Within HSE, an adatom of Cl on free-standing monolayer GaTe (remark: not checked against measurements) is found to have a binding energy of the free neutral atom to the sheet (positive if bound) of 1.18 eV.
single N adatom on a freestanding 1T-ZrS2 monolayer was studied in HSE (remark: the same atoms are lower as another defect; not checked against measurements), where its binding energy of the free neutral atom to the sheet (positive if bound) equals 1.70 eV.